[rev-vdW-DF2] SiBr2Cl2 (P21/c, No. 14): density ρ = 2.80 g/cm^3, decomposition energy (negative if stable) = 5 meV per atom